{"compound": "orthorhombic OsS2", "space_group": "Pnnm", "method": "PBE", "remark": "doubtful: the gap is so narrow that the bands may be crossed or inverted", "theoretical smallest direct gap [eV]": 0.743}
{"compound": "zincblende CdSe", "space_group": "F-43m", "method": "TPSS", "theoretical smallest direct gap [eV]": 0.819, "experimental value": "band gap = 1.7 eV (zincblende, 300 K)"}
{"compound": "monoclinic AlBN2 (010) surface", "space_group": "Cm", "system": "film 6.8 angstroms in thickness", "method": "PBEsol", "theoretical smallest direct gap [eV]": 1.941}
{"compound": "monoclinic NbTaO5 (010) surface", "space_group": "P21/m", "system": "film 9.6 angstroms in thickness", "method": "PBEsol", "theoretical smallest direct gap [eV]": 2.097}